Calculated properties

With r2SCAN, we obtain for TaN (P-6m2) (WC-type structure, in biaxial tension in (0001), equal strains in the plane, free along its normal) (remark: past the first instability in r2SCAN) a stiffness of the softest long-wavelength acoustic wave (at 16% biaxial strain) of 26.8 GPa.

With r2SCAN, we obtain for magnesia (Fm-3m) (sheared along [-1-12] on (111), cell otherwise free to relax) a stiffness of the softest long-wavelength acoustic wave (at 14% shear strain) of 57.6 GPa.

With r2SCAN, we obtain for TiN (Fm-3m) (in uniaxial strain normal to (111), lateral lattice held) a stiffness of the softest long-wavelength acoustic wave (at 9% tensile strain) of 113.5 GPa and a stiffness of the softest long-wavelength acoustic wave (at 12% tensile strain) of 79.7 GPa.